First-principles data

Q: What does rev-vdW-DF2 give for the NF3 adsorption complex on fully NH-terminated TiN(111), the NH sitting in the following N layer positions (coverage 1.08 per nm², reacted: split into NHF2 (with H from the surface, unbound) and F (on Ti), 1 F-N bond opened) (remark: not checked against measurements; an idealized termination; other products may be lower)?
A: The energy change on reactive adsorption of the gas-phase molecule (negative if exothermic) is -2.59 eV.

Task: estimate the rev-vdW-DF2//r2SCAN+rVV10 result for Zr(NMe2)4 adsorbed on bare rutile TiO2(110) (coverage 0.87 per nm², reacted: split into ZrC6H18N3 (on O and Ti) and C2H6N (on Ti), 1 Zr-N bond opened) (remark: not checked against measurements; depends on the slab's thickness; other products may be lower).
Answer: energy change on reactive adsorption of the gas-phase molecule (negative if exothermic) -3.55 eV

Q: What does ωB97M-V//r2SCAN+rVV10 give for GaMe3 adsorbed on bare Si0.5Ge0.5(100), with buckled dimers (p(2×2)) (coverage 0.82 per nm², reacted: split into GaC2H6 (on Ge) and CH3 (on Si), 1 Ga-C bond opened) (remark: the same calculation in r2SCAN+rVV10 missed its lab check; one random arrangement of the alloy)?
A: The energy change on reactive adsorption of the gas-phase molecule (negative if exothermic) is -2.70 eV.

Q: What does ωB97M-V//r2SCAN+rVV10 give for tBuCOOH adsorbed on amorphous HfO2 with 6.7 OH per nm² (coverage 0.84 per nm², reacted: split into C5H9O2 (on Hf) and H (on O), 1 O-H bond opened) (remark: not checked against measurements; one small patch, and a learned potential made the glass; other products may be lower)?
A: The energy change on reactive adsorption of the gas-phase molecule (negative if exothermic) is -1.74 eV.

Q: What does RPBE-D3//r2SCAN+rVV10 give for Cl2 adsorbed on Si(111)-(1×1)-H with monolayer H termination of the top Si atoms (coverage 0.87 per nm², reacted: split into 2 × Cl (on Si), 1 Cl-Cl bond opened) (remark: not checked against measurements; other products may be lower)?
A: The energy change on reactive adsorption of the gas-phase molecule (negative if exothermic) is -2.25 eV.

Task: estimate the r2SCAN+rVV10 result for HCl on fluorinated wurtzite ZnO(10-10), surface F density 11.9 × 10¹⁴ cm⁻² (coverage 0.75 per nm², reacted: split into Cl (on Zn) and H (on O), 1 Cl-H bond opened) (remark: not checked against measurements; the surface is metastable, as it has a lower form; other products may be lower).
Answer: energy change on reactive adsorption of the gas-phase molecule (negative if exothermic) -1.73 eV

Task: estimate the r2SCAN+rVV10 result for atomic O adsorbed on chlorinated α-Al2O3(0001), with 5.1 terminal Cl and 5.1 bridging OH per nm² (coverage 0.73 per nm², reacted: OCl (with Cl from the surface, on Al)) (remark: not checked against measurements; other products may be lower).
Answer: energy change on reactive adsorption of the gas-phase molecule (negative if exothermic) -2.52 eV

Task: estimate the HSE06-D3//r2SCAN+rVV10 result for O2 adsorbed on bare Ge(100), with buckled dimers (p(2×2)) (coverage 0.78 per nm², reacted: split into 2 × O (on Ge), 1 O-O bond opened) (remark: the same calculation in r2SCAN+rVV10 missed its lab check; other products may be lower).
Answer: energy change on reactive adsorption of the gas-phase molecule (negative if exothermic) -4.87 eV

Q: What does rev-vdW-DF2 give for RuO4 adsorbate on the clean (110) surface of tungsten (coverage 0.88 per nm², reacted: split into Ru (on W) and 4 × O (on W), 4 Ru-O bonds opened) (remark: the same calculation in r2SCAN+rVV10 missed its lab check; other products may be lower)?
A: The energy change on reactive adsorption of the gas-phase molecule (negative if exothermic) is -13.35 eV.

Task: estimate the vdW-DF2 result for Cr(CO)6 on a (2×2)-O overlayer at hcp hollows on Ru(0001), θ_O = 1/4 ML (coverage 0.99 per nm², reacted: split into CrC5O5 (on Ru) and CO (on Ru), 1 Cr-C bond opened) (remark: not checked against measurements; other products may be lower).
Answer: energy change on reactive adsorption of the gas-phase molecule (negative if exothermic) -1.08 eV

Task: estimate the r2SCAN+rVV10 result for SiH2Cl2 adsorbed on bare C54-TiSi2(001) (coverage 0.64 per nm², reacted: split into SiH2 (on Si and Ti) and 2 × Cl (on Ti), 2 Si-Cl bonds opened) (remark: not checked against measurements; the thin slab distorts; the surface is metastable, as it has a lower form; other products may be lower).
Answer: energy change on reactive adsorption of the gas-phase molecule (negative if exothermic) -3.29 eV

Task: estimate the RPBE-D3//r2SCAN+rVV10 result for NF3 adsorbed on α-cristobalite SiO2(101) with 2.4 –OSi(CH3)3 and 2.4 –OH per nm² (coverage 0.61 per nm², reacted: split into CH3NF2 (with CH3 from the surface, unbound) and F (on Si), 1 F-N bond opened) (remark: not checked against measurements; one of several forms of this termination; other products may be lower).
Answer: energy change on reactive adsorption of the gas-phase molecule (negative if exothermic) -3.36 eV